{"formula": "CH3CHCH3 adsorbed on η2-CuAl(001) terminated by Al and Cu (axes b < c < a)", "xc": "r²SCAN+rVV10//rev-vdW-DF2", "remark": "the same calculation in rev-vdW-DF2 missed its lab check", "formation energy (against CH4(g) and H2(g)) [eV]": 1.44}
{"formula": "ZB InP", "case": "Bi_P, neutral", "xc": "r²SCAN + T-matrix", "remark": "not checked against measurements", "lowest resonant phonon-scattering frequency (sharp or broad, from the scattering phase shifts) [THz]": 1.3}